Simulation summary

InGaP₂ (P3m1, trigonal), strained +3% in shear between [11-20] and [1-100] by GFN1-xTB (tight binding) => energy difference ΔE with respect to the unstrained lattice 2.206 meV atom⁻¹, tangential stress 0.997 GPa
GeSi₃O₈ (C2/m, monoclinic) by GGA-PBE => conduction-band effective mass 0.40 m_e
Ti₃CoPd₂Ge₃ (Amm2, orthorhombic), under uniaxial strain of +2% in the [001] direction by r²SCAN => mean density of states in a window of roughly ±0.2 eV centred on EF 0.689 states/eV per atom, energy difference ΔE with respect to the unstrained lattice 2.573 meV atom⁻¹, uniaxial stress (tension positive) 2.884 GPa
HfZrSnSiO8 (Pmmm) by GGA-PBEsol => formation energy per atom -2.77 eV per atom